Within r2SCAN, an In atom (with a share of the trapped electrons; neighbours O at 2.14, 2.21, 2.25 and 2.40 Å; nearest metal Ga at 2.89 Å; 1.68 Å from the defect) at an O vacancy (charge 0; the missing O was bonded to 2 In and 1 Ga; nearest metals Ga at 1.6 Å, In at 1.7 Å, In at 2.2 Å, Zn at 3.8 Å and In at 3.9 Å) in amorphous In-Ga-Zn oxide (In:Ga:Zn = 2:1:1) (remark: a learned potential made the glass) is found to have a sphere-projected s population difference for the same atom (defective minus defect-free) of 0.12.